## ordered Zr<sub>0.2</sub>Ti<sub>0.8</sub>N (R-3m)
MACE-MPA-0 (machine-learned potential) results
ΔE<sub>f</sub>: -1.74 eV/atom

## Li4CaMgSi2 (R3m), +1% biaxial strain in the (0001) plane
PET-OMat-S (machine-learned potential) results
strain energy E<sub>s</sub>: 0.885 meV per atom
⟨σ<sub>∥</sub>⟩ (tension positive): 0.769 GPa

## ordered AlSb<sub>0.75</sub>P<sub>0.25</sub> (P-43m), -1% biaxial strain in the (001) plane
PET-OMat-S+D3(BJ) (machine-learned potential) results
frequency of the lowest Γ-point optical mode (negative values denote imaginary frequencies): 59.59 1/cm

## ordered GeSe<sub>0.75</sub>Te<sub>0.25</sub> (Pm), -3% biaxial strain in the (001) plane, other dimensions held
r2SCAN+rVV10 results
strain energy E<sub>s</sub>: 15.50 meV per atom
⟨σ<sub>∥</sub>⟩ (tension positive): -3.484 GPa

## Nb<sub>2</sub>Ti<sub>2</sub>CN<sub>3</sub> (Cmmm)
PET-MAD-S 1.6 (machine-learned potential) results
V/N: 10.4 Å³ per atom

## cubic perovskite CsPbI<sub>3</sub>, at 2 GPa
B3LYP results
computed energy gap: 2.05 eV

## Li<sub>6</sub>CoB<sub>4</sub>O<sub>10</sub> (P-1)
PBE+U results
max. atomic spin moment m<sub>s</sub>: 2.740 μB

## In<sub>3</sub>P<sub>2</sub>As (P6<sub>3</sub>mc)
DFT-LDA results
ΔE<sub>f</sub>: -0.20 eV/atom